SevenNet-l3i5 (machine-learned potential) gives ordered Hf0.25Zr0.75O2 (C222, No. 21) a K0 of 177 GPa.

DFT (PBEsol) gives BaLaAlO4 (I4mm, No. 107) a K0 of 147 GPa.